Computed values

Formula	System	Method	Remark	Result
CHNH(a) → CNH(a) + H(a) on the Si-terminated (112) face of the tetragonal polymorph of MoSi₂	-	harmonic transition-state theory on RPBE//rev-vdW-DF2	-	log10 of the forward rate coefficient in s⁻¹ at 200 °C 2.7; log10 of the forward rate coefficient in s⁻¹ at 300 °C 4.5; log10 of the forward rate coefficient in s⁻¹ at 400 °C 5.8; log10 kb (s⁻¹ per site, unit coverages) at 300 °C 3.9
amorphous In-Ga-Zn oxide (In:Ga:Zn = 5:1:3)	Ga atom (bonded to 4 O; 3.57 Å from the defect) at an O vacancy holding one H (charge -1; as H on metal; the missing O was bonded to 2 In, 1 Ga and 1 Zn; nearest metals In at 1.8 Å, In at 1.9 Å, In at 2.7 Å, In at 3.3 Å and Ga at 3.6 Å)	HSE06 on r²SCAN geometries	such values missed their lab check; a learned potential made the glass; it may ionize in a larger cell; metals trap two of the electrons, and in HSE06 such forms are almost never as stable as charge +1	C_Q(⁷¹Ga) 14.4 MHz